DFT results

r2SCAN+rVV10 predicts that melt-quenched amorphous (Nb₂O₅)₀.₈₆₉(SiO₂)₀.₁₃₁ (remark: a learned potential made the glass) has a mean coordination of the cations of 5.38, a mean bond length of 1.928 Å and a formation energy of -2.84 eV/atom.

r2SCAN+rVV10 gives melt-quenched amorphous (Nb₂O₅)₀.₈₂(La₂O₃)₀.₁₈ (remark: a learned potential made the glass) a mean coordination of the cations of 6.01, a mean bond length of 2.088 Å and a formation energy of -3.02 eV/atom.